CoB (P-6m2, #187), on the lattice of RuB
functional: PBEsol+SOC
mean density of states in a window of roughly ±0.2 eV centred on EF: 0.733 states/eV per atom
maximum spin magnetic moment on a single atom: 0.345 μ_B
maximum absolute site-resolved orbital moment m_orb: 0.001 μ_B

Mg2BeCd3Te6 (P3m1)
functional: r²SCAN
elastic constant C13: 28.15 GPa
elastic constant C33: 76.38 GPa
elastic constant C44: 13.03 GPa
isotropic Poisson ratio (VRH): 0.342
polycrystalline longitudinal sound velocity: 3.517 km/s
S-wave velocity of the polycrystalline material: 1.725 km/s

Hf2Sn (I4/mmm, #139)
functional: HSE06
average electron speed at the Fermi level: 4.439 10⁵ m/s

Hf2Ag (Cmmm, #65)
functional: PBEsol
volume: 19.6 Å3/atom